First-principles data

Formula & System & Theory & Quadrupole coupling eQVzz/h of ⁷³Ge [MHz] & Net spin on the atom (in its Voronoi cell) [electrons] \\
\hline
rutile germanium oxide & Al substitutional on Ge paired with an Al substitutional on Ge (AlGe–AlGe), charge 0, spin 1, about Cs symmetry, nucleus: Ge with 6 O at 1.83 to 1.97 Å, 1.97 Å from the atom with the most spin & r2SCAN on HSE06 geometries & 18.0 & -0.009 \\